Relaxed structures from a DFT study of Be on Ga's site next to S on As's site in InGaAs2 (P-4m2)

They can include metastable forms and reference structures, such as a clean host or a free molecule. Learned potentials proposed many of the starting structures, and made any amorphous part.

A periodic cell (As127BeGa63In64S), relaxed in HSE06:
256
Lattice="-16.6389 0 11.8529 16.6389 0 11.8529 0 16.6389 -11.8529" pbc="T T T"
As 0.01 14.59 -10.233
Ga 2.098 14.63 -8.853
In 0.002 8.32 -5.923
In -4.158 12.48 -5.927
In 0.008 12.487 -5.926
In 4.156 12.487 -5.925
As 4.147 14.588 -4.36
As 0.003 6.235 -4.326
As -4.158 10.399 -4.33
As 0.001 10.402 -4.332
As 4.157 10.402 -4.331
As -8.324 14.563 -4.326
As -4.152 14.567 -4.341
As 0.007 14.575 -4.344
As 8.317 14.564 -4.335
Ga -6.24 10.403 -2.964
Ga -2.076 10.401 -2.963
Ga 2.079 10.398 -2.961
Ga 6.237 10.4 -2.962
Ga -10.406 14.567 -2.951
Ga -6.237 14.566 -2.968
Ga -2.071 14.568 -2.972
Ga 2.083 14.561 -2.971
Ga 6.226 14.571 -2.98
Ga 10.397 14.559 -2.965
Ga -2.066 6.233 -2.948
Ga 2.072 6.23 -2.944
As -2.078 8.317 -1.59
As 2.082 8.315 -1.589
As -6.237 12.484 -1.598
As -2.076 12.484 -1.6
As 2.08 12.48 -1.597
As 6.233 12.488 -1.605
In 0.019 0.014 0.022
In 0.019 4.147 0.022
In -4.169 4.167 0.001
In -4.163 8.324 -0.001
In 0.003 8.292 0.005
In 4.162 8.31 0.009
In -12.477 12.49 0.008
In -8.318 12.483 0
In -4.157 12.483 -0.004
In 0.002 12.467 0
In 4.159 12.477 0
In 8.312 12.48 -0.005
In 12.476 12.475 -0.001
In 0.003 16.636 -0.001
In 12.47 16.633 0.001
In 4.173 4.106 0.057
As -4.124 2.08 1.587
As -8.323 6.24 1.594
As -4.164 6.243 1.595
As 0.01 6.209 1.62
As 4.159 6.231 1.598
As 8.318 6.238 1.596
As -12.479 10.403 1.596
As -8.321 10.399 1.594
As -4.16 10.403 1.595
As 0.001 10.38 1.595
As 4.16 10.397 1.596
As 8.318 10.4 1.594
As 12.479 10.397 1.595
As -12.48 14.569 1.597
As -8.321 14.561 1.596
As -4.16 14.56 1.595
As 0 14.552 1.594
As 4.159 14.558 1.595
As 8.316 14.559 1.594
As 12.475 14.556 1.595
S 0.078 2.08 1.659
As 3.994 2.08 1.69
Be 2.023 2.08 2.927
Ga 6.152 2.08 2.944
Ga -6.221 2.08 2.97
Ga -2.059 2.08 2.981
Ga -10.402 6.241 2.965
Ga -6.245 6.243 2.964
Ga -2.086 6.236 2.96
Ga 2.098 6.169 3
Ga 6.235 6.234 2.965
Ga 10.397 6.239 2.963
Ga -14.557 10.421 2.966
Ga -10.401 10.402 2.967
Ga -6.241 10.402 2.964
Ga -2.079 10.395 2.964
Ga 2.082 10.379 2.966
Ga 6.238 10.398 2.967
Ga 10.398 10.397 2.964
Ga 14.56 10.405 2.964
Ga -10.404 14.565 2.965
Ga -6.242 14.56 2.963
Ga -2.08 14.556 2.962
Ga 2.079 14.552 2.963
Ga 6.237 14.558 2.965
Ga 10.394 14.556 2.964
Ga 14.553 14.563 2.96
As 2.061 0.151 4.213
As 2.061 4.01 4.213
As -2.043 0.003 4.327
As -6.233 4.161 4.331
As -2.043 4.158 4.327
As 6.224 4.155 4.327
As -10.403 8.319 4.336
As -6.242 8.321 4.334
As -2.076 8.314 4.332
As 2.081 8.29 4.326
As 6.238 8.318 4.333
As 10.402 8.317 4.336
As -14.558 12.509 4.326
As -10.401 12.481 4.333
As -6.237 12.482 4.336
As -2.078 12.478 4.333
As 2.079 12.469 4.332
As 6.236 12.481 4.337
As 10.397 12.478 4.334
As 14.563 12.485 4.332
As 2.081 16.636 4.33
In -8.317 0.002 5.929
In -4.145 0.013 5.915
In 0.071 0.011 5.898
In 4.098 0.026 5.866
In 8.303 0.003 5.919
In -4.145 4.148 5.915
In 0.071 4.149 5.898
In 4.098 4.134 5.866
In -12.48 4.159 5.928
In -8.317 4.158 5.929
In 8.303 4.157 5.919
In 12.475 4.159 5.923
In -12.485 8.317 5.934
In -8.323 8.317 5.931
In -4.158 8.319 5.926
In 0.008 8.312 5.927
In 4.156 8.312 5.928
In 8.317 8.319 5.926
In 12.484 8.314 5.933
In -8.322 12.48 5.926
In -4.155 12.485 5.933
In 0.002 12.479 5.93
In 4.154 12.482 5.934
In 8.316 12.482 5.931
As -12.479 2.08 7.526
As -8.32 2.08 7.525
As -4.153 2.08 7.522
As 0.005 2.08 7.513
As 4.152 2.08 7.504
As 8.316 2.08 7.519
As 12.48 2.08 7.523
As -12.488 6.233 7.533
As -8.324 6.236 7.527
As -4.152 6.232 7.512
As 0.007 6.225 7.508
As 4.147 6.211 7.493
As 8.317 6.236 7.518
As 12.488 6.23 7.533
As -8.321 10.4 7.523
As -4.158 10.4 7.523
As 0.001 10.397 7.521
As 4.157 10.397 7.522
As 8.318 10.399 7.523
As -4.151 14.569 7.533
As 0.003 14.564 7.527
As 4.151 14.567 7.533
Ga -14.561 2.08 8.891
Ga -10.399 2.08 8.9
Ga -6.238 2.08 8.889
Ga -2.067 2.08 8.885
Ga 2.082 2.08 8.882
Ga 6.228 2.08 8.877
Ga 10.395 2.08 8.886
Ga -10.406 6.233 8.902
Ga -6.237 6.233 8.885
Ga -2.071 6.232 8.881
Ga 2.083 6.238 8.882
Ga 6.226 6.229 8.873
Ga 10.397 6.24 8.888
Ga -6.24 10.397 8.889
Ga -2.076 10.399 8.89
Ga 2.079 10.401 8.892
Ga 6.237 10.399 8.891
Ga -2.066 14.566 8.905
Ga 2.072 14.569 8.909
As 6.233 8.311 10.248
As -10.411 0.007 10.273
As -6.24 0.002 10.259
As -2.078 0.002 10.258
As 2.08 0 10.256
As 6.236 0.004 10.253
As 10.396 0.001 10.257
As -14.54 4.137 10.286
As 14.57 4.136 10.285
As -10.411 4.154 10.273
As -6.24 4.158 10.259
As -2.078 4.158 10.258
As 2.08 4.16 10.256
As 6.236 4.157 10.253
As 10.396 4.159 10.257
As -10.401 8.32 10.26
As -6.237 8.315 10.255
As -2.076 8.316 10.253
As 2.08 8.319 10.256
As 10.397 8.321 10.256
As -6.242 12.479 10.257
As -2.078 12.482 10.263
As 2.082 12.484 10.264
As 6.238 12.48 10.26
In -4.157 8.316 11.849
In 8.312 8.319 11.848
In -8.322 0.007 11.856
In -4.159 0.002 11.852
In 4.158 0 11.852
In 8.314 0 11.851
In -12.466 0.054 11.91
In -8.322 4.153 11.856
In -4.159 4.158 11.852
In 0.003 4.163 11.852
In 4.158 4.16 11.852
In 8.314 4.16 11.851
In -8.318 8.316 11.853
In 0.002 8.332 11.853
In 4.159 8.322 11.853
In 0.003 12.508 11.858
As -0.003 2.08 13.447
As 4.165 2.08 13.449
As 8.335 2.08 13.448
As -4.16 6.239 13.448
As 0 6.248 13.447
As 4.159 6.241 13.448
As 0.001 10.419 13.448
As -8.363 2.08 13.457
As -4.175 2.08 13.451
Ga -6.267 2.08 14.814
Ga -2.087 2.08 14.813
Ga 2.08 2.08 14.815
Ga 6.247 2.08 14.818
Ga -2.08 6.243 14.815
Ga 2.079 6.248 14.816
As -10.415 0.005 16.18
As -6.247 0.001 16.185
As -2.082 -0.001 16.183
As 6.242 0 16.186
As 10.406 -0.001 16.184
As -6.247 4.159 16.185
As -2.082 4.161 16.183
As 2.081 4.163 16.183
As 6.242 4.16 16.186
As -2.078 8.322 16.186
As 2.079 8.331 16.184
In -4.164 0.001 17.776
In -0.001 0 17.776
In 4.159 0.002 17.781
In -0.001 4.16 17.776
As 0.001 2.08 19.373
Ga -2.077 2.08 20.737
As -2.069 0.025 22.138
As 2.099 0.023 22.139

A periodic cell (As127BeGa63In64S), relaxed in DD-r2SCAN (8% exact exchange):
256
Lattice="-16.578 0 11.8196 16.578 0 11.8196 0 16.578 -11.8196" pbc="T T T"
As 0.009 14.537 -10.201
Ga 2.09 14.573 -8.828
In 0.002 8.289 -5.906
In -4.143 12.434 -5.91
In 0.008 12.44 -5.909
In 4.141 12.441 -5.908
As 0.003 6.212 -4.31
As -4.142 10.361 -4.314
As 0.001 10.364 -4.316
As 4.143 10.363 -4.315
As -8.293 14.509 -4.311
As -4.137 14.514 -4.325
As 0.007 14.52 -4.327
As 4.132 14.533 -4.342
As 8.287 14.51 -4.319
Ga -6.217 10.364 -2.956
Ga -2.069 10.362 -2.954
Ga 2.072 10.36 -2.952
Ga 6.214 10.362 -2.954
Ga -6.214 14.513 -2.959
Ga -2.064 14.513 -2.963
Ga 2.075 14.507 -2.962
Ga 6.204 14.516 -2.971
Ga 10.359 14.505 -2.956
Ga -2.059 6.211 -2.94
Ga 2.065 6.207 -2.935
Ga -10.367 14.512 -2.943
As -2.07 8.286 -1.588
As 2.074 8.285 -1.588
As -6.214 12.438 -1.597
As -2.068 12.437 -1.599
As 2.073 12.434 -1.596
As 6.21 12.442 -1.603
In 0.017 0.013 0.02
In 0.017 4.132 0.02
In -4.154 4.152 0.001
In -4.148 8.294 -0.001
In 0.003 8.261 0.005
In 4.147 8.279 0.009
In -12.431 12.443 0.009
In -8.287 12.437 0
In -4.141 12.437 -0.003
In 0.002 12.421 0
In 4.144 12.431 0
In 8.282 12.434 -0.005
In 12.43 12.429 -0.001
In 0.003 16.575 0
In 12.424 16.571 0.001
In 4.16 4.093 0.055
As -4.112 2.072 1.585
As -8.292 6.217 1.593
As -4.149 6.22 1.594
As 0.009 6.185 1.618
As 4.144 6.208 1.597
As 8.288 6.215 1.595
As 0.001 10.342 1.594
As -12.433 10.364 1.595
As -8.29 10.361 1.593
As -4.144 10.364 1.594
As 4.145 10.359 1.595
As 8.288 10.361 1.593
As 12.434 10.358 1.594
As -12.434 14.514 1.597
As -8.29 14.508 1.595
As -4.144 14.507 1.595
As 0.001 14.498 1.593
As 4.144 14.505 1.594
As 8.286 14.505 1.593
As 12.429 14.502 1.594
S 0.068 2.072 1.653
As 3.989 2.072 1.685
Be 2.025 2.072 2.924
Ga 6.135 2.072 2.935
Ga -6.199 2.072 2.961
Ga -2.057 2.072 2.972
Ga 2.09 6.15 2.992
Ga -10.364 6.218 2.957
Ga -6.222 6.22 2.956
Ga -2.078 6.213 2.952
Ga 6.213 6.211 2.957
Ga 10.36 6.216 2.955
Ga 2.075 10.342 2.958
Ga -14.503 10.381 2.958
Ga -10.362 10.363 2.959
Ga -6.218 10.363 2.956
Ga -2.071 10.356 2.955
Ga 6.216 10.36 2.959
Ga 10.36 10.359 2.956
Ga 14.506 10.366 2.955
Ga -10.365 14.511 2.957
Ga -6.219 14.507 2.955
Ga -2.072 14.503 2.954
Ga 2.072 14.498 2.955
Ga 6.214 14.504 2.957
Ga 10.356 14.502 2.956
Ga 14.5 14.51 2.952
As 2.055 0.142 4.203
As 2.055 4.002 4.203
As -2.036 0.003 4.311
As -6.21 4.146 4.315
As -2.036 4.141 4.311
As 6.201 4.14 4.312
As -10.365 8.288 4.321
As -6.219 8.29 4.318
As -2.069 8.283 4.316
As 2.074 8.261 4.31
As 6.215 8.288 4.317
As 10.364 8.286 4.32
As -10.363 12.435 4.317
As -6.214 12.436 4.32
As -2.07 12.431 4.317
As 2.072 12.424 4.316
As 6.213 12.435 4.321
As 10.359 12.432 4.318
As 14.509 12.439 4.316
As -14.504 12.461 4.31
As 2.073 16.575 4.314
In -8.286 0.002 5.912
In -4.13 0.012 5.899
In 0.07 0.009 5.883
In 4.084 0.023 5.852
In 8.273 0.003 5.902
In -12.434 4.143 5.912
In -8.286 4.143 5.912
In -4.13 4.132 5.899
In 0.07 4.135 5.883
In 4.084 4.121 5.852
In 8.273 4.142 5.902
In 12.43 4.144 5.907
In -12.439 8.286 5.918
In -8.292 8.287 5.914
In -4.143 8.288 5.909
In 0.008 8.282 5.91
In 4.141 8.282 5.912
In 8.287 8.288 5.91
In 12.438 8.284 5.917
In -8.291 12.434 5.91
In -4.14 12.439 5.916
In 0.002 12.433 5.914
In 4.139 12.437 5.918
In 8.286 12.436 5.914
As -12.433 2.072 7.508
As -8.289 2.072 7.507
As -4.138 2.072 7.505
As 0.005 2.072 7.495
As 4.137 2.072 7.487
As 8.285 2.072 7.501
As 12.434 2.072 7.505
As -12.442 6.209 7.516
As -8.293 6.213 7.509
As -4.137 6.209 7.494
As 0.007 6.203 7.492
As 4.132 6.19 7.477
As 8.287 6.213 7.501
As 12.443 6.207 7.516
As -8.29 10.361 7.505
As -4.142 10.362 7.505
As 0.001 10.359 7.504
As 4.143 10.359 7.505
As 8.288 10.361 7.505
As -4.136 14.515 7.516
As 0.003 14.511 7.51
As 4.136 14.513 7.516
Ga 6.204 6.206 8.848
Ga -14.507 2.072 8.866
Ga -10.36 2.072 8.875
Ga -6.215 2.072 8.865
Ga -2.06 2.072 8.86
Ga 2.075 2.072 8.857
Ga 6.205 2.072 8.852
Ga 10.357 2.072 8.861
Ga -10.367 6.21 8.876
Ga -6.214 6.21 8.86
Ga -2.064 6.209 8.857
Ga 2.075 6.215 8.857
Ga 10.359 6.217 8.863
Ga -6.217 10.358 8.864
Ga -2.069 10.36 8.865
Ga 2.072 10.363 8.867
Ga 6.214 10.361 8.866
Ga -2.059 14.512 8.88
Ga 2.065 14.516 8.884
As -10.371 0.006 10.239
As -6.217 0.002 10.227
As -2.07 0.002 10.225
As 2.073 0 10.223
As 6.213 0.004 10.221
As 10.358 0.001 10.224
As -10.371 4.139 10.239
As -6.217 4.142 10.227
As -2.07 4.143 10.225
As 2.073 4.144 10.223
As 6.213 4.141 10.221
As 10.358 4.144 10.224
As -10.362 8.289 10.228
As -6.214 8.284 10.222
As -2.068 8.285 10.221
As 2.073 8.289 10.223
As 6.21 8.281 10.216
As 10.359 8.29 10.224
As -6.219 12.432 10.224
As -2.07 12.436 10.231
As 2.074 12.438 10.232
As 6.216 12.434 10.228
As -14.487 4.122 10.254
As 14.514 4.121 10.251
In -8.291 0.006 11.823
In -4.143 0.002 11.819
In 4.142 0 11.818
In 8.283 0 11.818
In -8.291 4.138 11.823
In -4.143 4.142 11.819
In 0.003 4.148 11.819
In 4.142 4.145 11.818
In 8.283 4.145 11.818
In -8.287 8.285 11.82
In -4.141 8.285 11.816
In 0.002 8.301 11.82
In 4.144 8.291 11.819
In 8.282 8.289 11.815
In 0.003 12.462 11.825
In -12.418 0.052 11.874
As -8.329 2.072 13.423
As -4.158 2.072 13.417
As -0.002 2.072 13.413
As 4.15 2.072 13.414
As 8.304 2.072 13.414
As -4.144 6.216 13.414
As 0 6.225 13.413
As 4.144 6.218 13.414
As 0.001 10.381 13.414
Ga -6.242 2.072 14.772
Ga -2.079 2.072 14.772
Ga 2.073 2.072 14.773
Ga 6.224 2.072 14.776
Ga -2.072 6.22 14.773
Ga 2.072 6.224 14.775
As -10.377 0.005 16.132
As -6.224 0.001 16.136
As -2.074 -0.001 16.134
As 6.219 0 16.137
As 10.368 -0.001 16.135
As -6.224 4.144 16.136
As -2.074 4.146 16.134
As 2.073 4.147 16.134
As 6.219 4.145 16.137
As -2.07 8.291 16.137
As 2.072 8.299 16.135
In -4.148 0.001 17.726
In 0 0 17.726
In 4.144 0.001 17.731
In 0 4.145 17.726
As 0.002 2.072 19.323
Ga -2.07 2.072 20.678
As -2.064 0.024 22.07
As 2.091 0.023 22.074

A periodic cell (As127BeGa63In64S), relaxed in r2SCAN:
256
Lattice="-16.6121 0 11.8449 16.6121 0 11.8449 0 16.6121 -11.8449" pbc="T T T"
As 0.01 14.567 -10.222
Ga 2.095 14.604 -8.847
In 0.002 8.307 -5.918
In -4.151 12.46 -5.923
In 0.008 12.466 -5.922
In 4.15 12.466 -5.921
As 4.141 14.563 -4.351
As 0.003 6.225 -4.318
As -4.151 10.382 -4.322
As 0.001 10.385 -4.324
As 4.151 10.385 -4.323
As -8.31 14.539 -4.319
As -4.145 14.543 -4.333
As 0.007 14.55 -4.336
As 8.304 14.54 -4.327
Ga -6.23 10.386 -2.962
Ga -2.073 10.384 -2.961
Ga 2.076 10.381 -2.959
Ga 6.227 10.383 -2.96
Ga -6.226 14.543 -2.966
Ga -2.068 14.544 -2.969
Ga 2.08 14.537 -2.968
Ga 6.216 14.547 -2.978
Ga 10.38 14.535 -2.963
Ga -2.063 6.224 -2.946
Ga 2.069 6.22 -2.941
Ga -10.389 14.542 -2.949
As -2.074 8.304 -1.593
As 2.079 8.302 -1.592
As -6.227 12.464 -1.602
As -2.072 12.463 -1.603
As 2.077 12.46 -1.601
As 6.223 12.468 -1.608
In 0.018 0.013 0.02
In 0.018 4.14 0.02
In -4.163 4.16 0.001
In -4.156 8.311 -0.001
In 0.003 8.277 0.005
In 4.156 8.296 0.009
In 0.002 12.447 0
In -12.456 12.469 0.009
In -8.304 12.463 0
In -4.15 12.463 -0.003
In 4.152 12.457 0
In 8.299 12.459 -0.005
In 12.456 12.454 -0.001
In 0.003 16.609 0
In 12.449 16.605 0.001
In 4.169 4.1 0.055
As -4.119 2.076 1.59
As -8.31 6.23 1.598
As -4.158 6.233 1.599
As 0.01 6.198 1.623
As 4.153 6.22 1.601
As 8.306 6.228 1.6
As -12.458 10.386 1.599
As -8.308 10.382 1.598
As -4.153 10.386 1.599
As 0.001 10.363 1.599
As 4.154 10.38 1.6
As 8.305 10.383 1.598
As 12.459 10.379 1.599
As -12.46 14.545 1.601
As -8.307 14.538 1.6
As -4.153 14.537 1.599
As 0.001 14.528 1.597
As 4.153 14.535 1.599
As 8.303 14.535 1.598
As 12.454 14.532 1.599
S 0.074 2.076 1.661
As 3.993 2.077 1.691
Be 2.022 2.076 2.926
Ga 6.145 2.077 2.942
Ga -6.211 2.076 2.968
Ga -2.06 2.076 2.98
Ga -10.385 6.231 2.963
Ga -6.235 6.233 2.962
Ga -2.083 6.225 2.958
Ga 2.095 6.161 2.998
Ga 6.226 6.224 2.963
Ga 10.381 6.229 2.961
Ga -14.533 10.403 2.964
Ga -10.384 10.384 2.965
Ga -6.231 10.385 2.963
Ga -2.076 10.378 2.962
Ga 2.079 10.362 2.964
Ga 6.229 10.381 2.966
Ga 10.382 10.38 2.963
Ga 14.536 10.388 2.962
Ga -10.387 14.541 2.963
Ga -6.231 14.536 2.961
Ga -2.076 14.533 2.96
Ga 2.076 14.528 2.961
Ga 6.227 14.534 2.964
Ga 10.378 14.532 2.962
Ga 14.529 14.54 2.958
As 2.058 0.145 4.208
As 2.059 4.008 4.208
As -2.04 0.003 4.32
As 6.214 4.148 4.32
As -6.223 4.154 4.324
As -2.04 4.15 4.32
As -10.387 8.305 4.329
As -6.232 8.307 4.327
As -2.073 8.3 4.324
As 2.078 8.277 4.318
As 6.228 8.305 4.325
As 10.386 8.303 4.329
As 2.076 12.449 4.324
As -14.534 12.488 4.318
As -10.384 12.461 4.325
As -6.226 12.462 4.329
As -2.074 12.457 4.326
As 6.226 12.46 4.329
As 10.381 12.458 4.327
As 14.539 12.465 4.324
As 2.077 16.609 4.322
In -8.303 0.002 5.925
In -4.138 0.012 5.911
In 0.071 0.009 5.895
In 4.091 0.024 5.864
In 8.29 0.003 5.915
In -4.138 4.141 5.911
In 0.071 4.144 5.895
In 4.091 4.129 5.863
In -12.46 4.152 5.924
In -8.303 4.151 5.925
In 8.29 4.15 5.915
In 12.455 4.152 5.919
In -12.465 8.303 5.931
In -8.309 8.304 5.927
In -4.151 8.305 5.922
In 0.008 8.299 5.923
In 4.15 8.299 5.924
In 8.304 8.305 5.923
In 12.464 8.301 5.93
In -8.308 12.46 5.923
In -4.148 12.465 5.929
In 0.002 12.459 5.926
In 4.148 12.462 5.931
In 8.303 12.461 5.927
As -12.459 2.077 7.525
As -8.306 2.076 7.524
As -4.147 2.076 7.522
As 0.005 2.077 7.512
As 4.146 2.077 7.504
As 8.302 2.077 7.519
As 12.459 2.077 7.522
As -12.467 6.222 7.533
As -8.31 6.226 7.526
As -4.145 6.222 7.511
As 0.007 6.215 7.509
As 4.141 6.202 7.494
As 8.304 6.226 7.518
As 12.468 6.22 7.533
As -8.307 10.383 7.522
As -4.151 10.383 7.522
As 0.001 10.38 7.52
As 4.151 10.38 7.522
As 8.305 10.382 7.522
As -4.144 14.545 7.533
As 0.003 14.541 7.526
As 4.145 14.543 7.533
Ga -14.537 2.077 8.885
Ga -10.382 2.077 8.893
Ga -6.228 2.077 8.884
Ga -2.064 2.077 8.879
Ga 2.079 2.077 8.876
Ga 6.218 2.077 8.871
Ga 10.378 2.077 8.88
Ga -10.389 6.223 8.896
Ga -6.226 6.223 8.879
Ga -2.068 6.222 8.875
Ga 2.08 6.228 8.876
Ga 6.217 6.218 8.867
Ga 10.38 6.23 8.882
Ga -6.23 10.38 8.883
Ga -2.073 10.381 8.884
Ga 2.076 10.384 8.886
Ga 6.227 10.382 8.885
Ga -2.063 14.542 8.899
Ga 2.069 14.546 8.903
As -6.23 0.002 10.248
As -2.074 0.002 10.246
As 2.077 0 10.244
As 6.225 0.004 10.241
As 10.379 0.001 10.245
As 6.225 4.149 10.241
As -6.23 4.151 10.248
As -2.074 4.151 10.246
As 2.077 4.153 10.244
As 10.379 4.152 10.245
As -10.383 8.306 10.249
As -6.227 8.301 10.243
As -2.072 8.302 10.242
As 2.077 8.306 10.244
As 6.223 8.298 10.237
As 10.38 8.307 10.245
As -6.232 12.458 10.245
As 6.229 12.459 10.249
As -10.393 0.006 10.26
As -14.516 4.13 10.275
As -10.393 4.147 10.26
As 14.545 4.129 10.272
As -2.074 12.462 10.252
As 2.079 12.463 10.252
In -8.308 0.007 11.848
In -4.151 0.002 11.845
In 4.151 0 11.844
In 8.3 0 11.843
In -8.308 4.146 11.848
In -4.151 4.151 11.844
In 0.003 4.157 11.844
In 4.151 4.153 11.844
In 8.3 4.153 11.843
In -8.304 8.302 11.845
In -4.15 8.302 11.841
In 0.002 8.319 11.845
In 4.152 8.308 11.845
In 8.299 8.306 11.84
In 0.003 12.488 11.85
In -12.443 0.053 11.9
As -4.167 2.077 13.446
As -0.002 2.077 13.443
As 4.158 2.077 13.444
As 8.321 2.076 13.444
As -4.153 6.229 13.444
As 0 6.238 13.442
As 4.153 6.231 13.444
As 0.001 10.402 13.444
As -8.348 2.077 13.453
Ga -6.256 2.077 14.804
Ga -2.083 2.077 14.803
Ga 2.077 2.077 14.805
Ga 6.237 2.076 14.808
Ga -2.076 6.233 14.805
Ga 2.076 6.237 14.806
As -10.398 0.005 16.165
As -6.237 0.001 16.17
As -2.078 -0.001 16.167
As 6.232 0 16.171
As 10.389 -0.001 16.168
As -6.237 4.152 16.17
As -2.078 4.154 16.167
As 2.077 4.156 16.167
As 6.232 4.153 16.171
As -2.074 8.308 16.171
As 2.076 8.316 16.169
In -4.157 0.001 17.764
In 0 0 17.764
In 4.153 0.001 17.769
In 0 4.153 17.764
As 0.002 2.077 19.365
Ga -2.074 2.077 20.723
As -2.068 0.024 22.117
As 2.096 0.023 22.12
